Simulation summary

Calculations on the band of the rock of CH3 bonded to Si (mixed with the symmetric Si-O stretch of O bonded to two Si; the highest in wavenumber of 3 such; 2 modes per cell) at the reacting site after the step O-H* + O-SiMe2(NMe2)* → (O)2SiMe2* + HNMe2 (earlier: SiMe2(NMe2)2 binds at O-H and loses NMe2 as HNMe2) on amorphous SiO2 with 4.1 OH per nm² (1.5 nm² cell) with PBEsol (remark: not checked against measurements; one small patch, and a learned potential made the glass; the product may have lower forms) yield an infrared intensity (per cell, field normal to the surface) of 4.3 km/mol.